Calculated properties

| Compound | Space group | System | Method | Result |
|---|---|---|---|---|
| Nb2Ta2AlLiO12 | C2/m, #12 | - | r²SCAN | volume 11.0 Å³/atom |
| Y2RuO6 | P21/c | - | r²SCAN | volumetric mass density 5.41 g/cm³; E_compound − E_competing phases 85 meV/atom; E_coh 6.06 eV per atom |
| PtHo2 | I4/mcm, #140 | (312) surface plane, a different cut | r²SCAN | surface energy per unit area 0.99 J/m2 |
| TiNi2Si2O8 | P2_1, #4 | element: Li | r²SCAN+U | average binding energy Eb of Li inserted into the lattice voids 2.76 eV; average Li insertion potential vs. Li metal 2.76 V; relative volume change on filling with lithium 2.5 %; decomposition energy after filling with lithium (negative if stable) 48 meV/atom |
| SnBe2SiAs4 | C2, #5 | H interstitial | the study of a defect (r²SCAN+rVV10, against HSE06's band edges) | defect formation energy E_f (EF at midgap, most favorable chemical potentials) 1.98 eV |
| GaCdLiS3 | Cc, #9 | - | r²SCAN+rVV10 | ΔHf -1.05 eV per atom |
| NaCs2 | P4_2/mnm, #136 | - | r²SCAN | computed energy gap 0.00 eV |
| Mg16Ca7LiF48 | P1, #1 | - | r²SCAN0 | computed energy gap 4.68 eV |
| Ga4MgLi2Se8 | P-4, #81 | - | r²SCAN+rVV10 | net spin moment 0.00 Bohr magnetons per atom |
| BeZnTe2 | R3m, #160 | - | r²SCAN | G 32 GPa; E-modulus 79 GPa |
| PdSn | Pnma | compare: mixture | PBEsol against the same mixture relaxed again | PBEsol energy relative to the mixture of competing phases -40 meV/atom |
| Ta2HfSc6NaC6Cl6 | C2/m, #12 | (001) surface plane | r²SCAN | work function φ 1.56 eV |